1. In3Te4 in R-3m, Cd_In (site 1 of 2), 1-in-12 replacement: rVV10 (remark: doubtful) N(E) within ~0.4 eV of EF 0.344 states/eV per atom
2. Sc3Pt2Au in P4/mmm, neutral V_Pt, 24 atoms per supercell: HISS (remark: doubtful: the average over energy may be far from the value at the Fermi level itself, and can even change the other way) N(E) within ~0.4 eV of EF 0.475 states/eV per atom
3. LaZn2Ga in Pmma: BEEF-vdW N(E) within ~0.4 eV of EF 0.466 states/eV per atom
4. Zr4ZnN3 in P6_3/mmc, neutral Zn_i, 48 atoms per supercell: DFT (PBEsol) N(E) within ~0.4 eV of EF 0.339 states/eV per atom